When HfSnO4 (space group Cmmm) is calculated with PBE, the enthalpy of formation is -2.50 eV/atom.

When PbSnSe3 (space group R3m) is calculated with rev-vdW-DF2, the enthalpy of formation is -0.37 eV/atom.

We ran PET-MAD-S 1.6 (machine-learned potential) on cubic In4Sb3P (space group No. 215) and found that its enthalpy of formation is -0.24 eV/atom.

When orthorhombic Sc5Al2InN8 (scandium aluminum indium nitride) (space group No. 35) is calculated with PBE (remark: doubtful: it includes the strain energy of another functional's geometry), the enthalpy of formation is -1.41 eV/atom.

We ran MACE-MPA-0 (machine-learned potential) on monoclinic ZrHfY4Si2O14 (space group No. 8) and found that its enthalpy of formation is -3.48 eV/atom.

When 2H-gallium phosphide is calculated with rSCAN, the enthalpy of formation is -0.51 eV/atom. Experimentally, GaP (cubic, F-43m) has a formation enthalpy of -102 kJ/mol, or -0.529 eV/atom.

We ran PBE on trigonal CSi3 (space group No. 143) and found that its enthalpy of formation is 0.17 eV/atom.

We ran LDA on LiBiHfTiO6 (space group R3) and found that its enthalpy of formation is -2.93 eV/atom.